DFT results

Crystal; Space group; System; Functional; Remark; Result
PrMg5Hg2; Immm; -; DFT (r2SCAN); -; bulk modulus 50 GPa
calcium magnesium copper arsenide Ca2Mg2CuAs3; P63/mmc; -; r2SCAN+rVV10; -; formation energy -1.05 eV per atom
copper molybdenum oxide Cu2MoO4; I41/amd; -; hybrid DFT (HSE06); relaxed again to a c axis 19% longer than its try's; "highest vibration at Γ, without the longitudinal shift, in HSE06 979 cm⁻¹; strength of the strongest infrared line in HSE06 2303 km/mol per formula unit; strength per volume of all the infrared lines in HSE06 27.19 km/mol per Å³; share of the strongest infrared line in the strength of all, in HSE06 70 %; frequency of the strongest infrared line in HSE06 914 cm⁻¹"
magnesium zirconium iodide MgZrI6; P-31c; -; r2SCAN+rVV10; -; "shear modulus 9 GPa; Young's modulus 23 GPa"
Cu2ZnSiTe2S2; C2; -; Boltzmann equation in r2SCAN; -; "share of the lattice thermal conductivity that is tunnelling between modes at 300 K by the Boltzmann equation in r2SCAN 1.35 %; ratio of the lattice thermal conductivity in r2SCAN at 300 K in the best direction to that in the worst 1.06; lattice thermal conductivity in r2SCAN at 300 K in the worst direction 5.58 W/(m K); mean width of the phonons, as a share of their frequency, in r2SCAN at 300 K 2.4 %; mean lattice thermal conductivity at 300 K by the Boltzmann equation in r2SCAN 5.75 W/(m K)"
Mg-Pd compound MgPd4; I4/m; -; r2SCAN, with independent particles; -; "film's extinction coefficient k at 365 nm 2.70; film's refractive index n at 365 nm 1.83"
BeSiP2; I-42d; carriers: electrons; full matrix elements in PBEsol, on HSE06's bands; -; electron mobility from full matrix elements 550 cm²/(V s)
yttrium gallium sulfide Y2GaS; Cmcm; -; r2SCAN+rVV10; "without scattering by electrons; metallic, and in good metals electrons carry most of the heat; the lattice part leaves out scattering by electrons, so may be too high"; "lattice thermal conductivity along a at 300 K by the Boltzmann equation in r2SCAN 13.49 W/(m K); lattice thermal conductivity along b at 300 K by the Boltzmann equation in r2SCAN 6.67 W/(m K); lattice thermal conductivity along c at 300 K by the Boltzmann equation in r2SCAN 16.52 W/(m K); mean lattice thermal conductivity with one isotope of each element at 300 K by the Boltzmann equation in r2SCAN 12.43 W/(m K); lattice thermal conductivity in its best direction at 300 K by the Boltzmann equation in r2SCAN 16.52 W/(m K)"
Cu2ZnSiSe2S2; C2; -; r2SCAN+rVV10; -; shear modulus 35 GPa
hafnium zirconium nitride HfZrN; P3m1; -; DFT (r2SCAN); -; "width of the hyperbolic range of photon energy 0.00 eV; chroma C* 4; lightness L* 74; redness a* 0.00; yellowness b* 4; least plasma energy over polarisations 3.83 eV"
silver indium gallium selenide Ag3InGa2Se6; I-4; -; DFT (r2SCAN); -; computed band gap 0.67 eV
Sc-Mg-Ag compound Sc2Mg3Ag3; R3m; -; DFT (r2SCAN); -; "shear modulus 28 GPa; Young's modulus 73 GPa"